Computed values

an α-In2Se3-type monolayer of In2SeTe2 (Se-In-Te-In-Te from the bottom), relaxed from a polar start, fourfold metal below and sixfold above by r²SCAN+rVV10 (remark: not checked against measurements; rough, as the gap is nearly or fully closed; another form is lower than the polar one) -> In-Se distance (In with 4 neighbors) 2.69 Å, In-Te distance (In with 4 neighbors) 2.72 Å, shortest In-Te distance (In with 6 neighbors) 2.86 Å, longest In-Te distance (In with 6 neighbors) 3.05 Å
α-cristobalite SiO2(101) with 4.9 single silanols per nm², reaction O-Fe(iPr-amd)* + H2O + H2O → O-Fe(OH)* + HiPr-amd + H2O (co-reactant's ligand exchange; following O-H* + Fe(iPr-amd)2 → O-Fe(iPr-amd)* + HiPr-amd; the grafted Fe is bonded to one O and one OH of the surface; iPr-amd = N,N'-diisopropylacetamidinato), 1.63 nm² cell by transition-state theory on RPBE//r²SCAN+rVV10 (remark: r2SCAN+rVV10 missed its lab check on barriers; the products lie above the transition state) -> log10 of the rate constant of crossing the barrier in s⁻¹ (from the adsorbed state, 100 °C) 11.2, log10 of the rate constant of crossing the barrier in s⁻¹ (from the adsorbed state, 200 °C) 11.3, log10 of the rate constant of crossing the barrier in s⁻¹ (from the adsorbed state, 300 °C) 11.4, log10 of the rate constant of crossing the barrier in s⁻¹ (from the adsorbed state, 400 °C) 11.5
Pt at the bcc Mo Σ17 (530)[001] symmetric tilt grain boundary, segregation site: most compressed Mo, boundary area per solute atom = 0.87 nm² by DFT-r2SCAN (remark: this method missed its lab check) -> segregation energy from a substitutional site in bulk Mo (negative if bound) -0.95 eV
NH₂/H-terminated AlN(101̄0) (one NH₂ on each top-layer Al, one H on each top-layer N), C atom (in C5H7O2, which has no bond to the surface; bonded to H and 2 C) of reacted acetylacetone (enol) (split into C5H7O2 (with no bond to the surface) and H (on N)), θ = 1.08 nm⁻² by PBEsol ΔSCF on r²SCAN+rVV10 geometries (remark: not checked against measurements; other products may be lower) -> core-level C 1s binding-energy shift (relative to C bonded to H and 2 C in gaseous Hacac) -2.14 eV
amorphous In-Ga-Zn oxide (In:Ga:Zn = 2:3:1), O atom (bonded to 3 In and 1 Ga; 2.53 Å from the defect) at an O vacancy with one H 5.5 Å away (charge +1; as H on metal; the missing O was bonded to 1 In and 2 Ga; the metals nearest to the vacant site are Ga at 1.8 Å, Ga at 2.1 Å, In at 2.3 Å, Ga at 2.8 Å and Ga at 3.3 Å) by DFT-r2SCAN (remark: not checked against measurements; a learned potential made the glass; without the cell's charged background, about 0.2 eV higher per unit of positive charge; with the core hole its sign may differ) -> initial-state O 1s binding-energy shift (relative to its element's mean in the defect-free film) -0.01 eV, initial-state O 1s binding-energy shift (relative to the same atom without the defect) 0.09 eV
Hf(NMe2)4 adsorbed on hydroxylated tetragonal SrTiO3(001), SrO-ended, with 3.3 OH that bridge two Sr and 3.3 lattice OH per nm², coverage 0.83 per nm², intact by r²SCAN+rVV10 (remark: the real surface's reconstruction is left out; the surface is metastable, as it has a lower form; a bond of the surface opens) -> net Bader charge on the adsorbate -0.14 e, vacuum level shift on adsorption 0.88 eV
monoclinic O₂Zr in P2₁/c, no. 14, Ir incorporated on the Zr sublattice, charge 0, spin 1/2, about C1 symmetry, nucleus: O with 1 Ir at 2.12 Å and 3 Zr at 2.18 to 2.41 Å, 2.12 Å from the atom with the most spin by DFT-HSE06 -> principal ¹⁷O hyperfine value (smallest in size) -0.75 MHz, principal ¹⁷O hyperfine value (middle in size) 0.92 MHz, principal ¹⁷O hyperfine value (largest in size) -12.4 MHz, core-polarization part of the isotropic ¹⁷O hyperfine coupling 1.99 MHz
(001)Si/SiO₂ structure, Si atom (bonded to 3 Si at 2.28 to 2.33 Å; 2.7 Å from the defect's centre; 2.2 Å into the Si from the interface) at C on Si's site with added H (charge -1; 3.8 Å into the Si from the interface) in a stack by PBEsol ΔSCF on HSE06 geometries (remark: atoms' shifts narrowly missed their lab check; one small model of the interface; the frozen core made Si's shifts 12% too large in test molecules) -> core-level Si 2p binding-energy shift (relative to the same atom without the defect) -1.46 eV, initial-state part of the Si 2p shift (relative to the same atom without the defect) -1.32 eV, final-state (screening) part of the Si 2p shift (relative to the same atom without the defect) -0.14 eV
H₂O₂* dissociation to OOH* + H* on O/Rh(111) with 11.9 O atoms/nm², in-plane cell area 1.01 nm² by optB88-vdW//rev-vdW-DF2 (remark: the same calculation in rev-vdW-DF2 missed its lab check on clean surfaces' barriers) -> activation barrier from the adsorbed reactant 1.19 eV, energy of the transition state relative to the gas-phase reactant 0.45 eV
monoclinic HfO₂ in P2₁/c, no. 14, Ti–vacancy defect pair (Ti_Hf–Vac_O), ground-state structure at each charge state q by DFT-HSE06 (remark: the supercell may bias an open shell's anisotropy; not checked against measurements) -> slope of the formation energy with tensile biaxial strain in the (001) plane (charge 0) 47 meV/%, slope of the formation energy with tensile strain under uniaxial stress along [100] (charge 0) 7 meV/%
Ga/P co-doped tetragonal Hf₀.₅Zr₀.₅O₂ (P42/nmc) with 9.38% Ga and 9.38% P on the cation sites, relaxed lattice parameters and positions (zero stress), one Hf₁₃Zr₁₃Ga₃P₃O₆₄ SQS, no configurational averaging by r²SCAN+rVV10 (remark: not checked against measurements; the tetragonal cell is distorted, and is tetragonal only on average) -> shortest edge of the pseudocubic cell 5.043 Å, middle edge of the pseudocubic cell 5.049 Å, longest edge of the pseudocubic cell 5.178 Å
amorphous MgSiO3, one He atom, at one cell's lowest site, centred 2.35 Å from the nearest atom of the undisturbed glass, closest contact He to Mg 2.35 Å, at rest by r²SCAN+rVV10 (remark: a learned potential made the glass) -> Bader charge of He -0.02 e, largest displacement of an atom of the glass 0.04 Å, strain energy of the glass 0.01 eV
Co in P6₃/mmc, no. 194, interstitial He (Heᵢ) diffusion, ferromagnetic, in the fastest direction, along [001], under 1 bar of He, as if the solution stayed dilute and no compound formed by RPBE + harmonic transition-state theory (remark: not checked against measurements; rough, as the barrier is comparable to kT) -> log10 of the permeability in atoms/(m s) (100 °C) -48.6, log10 of the permeability in atoms/(m s) (400 °C) -19.7, log10 of the permeability in atoms/(m s) (800 °C) -6.3
zincblende GeSi, F–O defect pair (Fᵢ–Oᵢ), an ordered alloy, charge 0, spin 1/2, about Cs symmetry, nucleus: O with 1 Si at 1.62 Å and 1 Ge at 1.86 Å, part of the defect, 2.61 Å from the atom with the most spin by DD-PBE0 on HSE06 geometries (remark: this charge is never the stable one; sensitive to the k-mesh) -> isotropic ¹⁷O hyperfine coupling a -47.4 MHz, axial ¹⁷O hyperfine coupling b (A∥ = a + 2b) -4.00 MHz, quadrupole coupling eQVzz/h of ¹⁷O -5.32 MHz, net spin on the atom (in its Voronoi cell) 0.039 electrons
(0001) surface of β-Si₃N₄ covered by 6.0 NH₂ and 6.0 NH per nm², reaction Co(CO)3(NO) → Co(CO)2(NO)* + CO (neutral ligand's displacement), A = 1.50 nm² per surface cell by rev-vdW-DF2//r²SCAN+rVV10 (remark: not checked against measurements) -> adsorption energy before reaction (negative if bound) -0.33 eV, reaction energy (from the separated reactants to the separated products) 0.35 eV, reaction energy (from the separated reactants to the adsorbed products, before desorption) 0.15 eV, desorption energy of the gaseous product 0.21 eV
a-GaZnO (Ga:Zn = 1:1), O atom (bonded to 3 Ga and 1 Zn; to 2 Ga and 1 Zn without the defect; 2.62 Å from the defect) at interstitial H (charge -1; as H on metal; nearest metals Ga at 1.6 Å, Zn at 2.2 Å, Ga at 2.5 Å, Zn at 2.9 Å and Zn at 3.0 Å) by HSE06 on r²SCAN geometries (remark: such values missed their lab check; a learned potential made the glass; usually not the lowest form at this charge) -> quadrupole coupling C_Q of ¹⁷O 2.70 MHz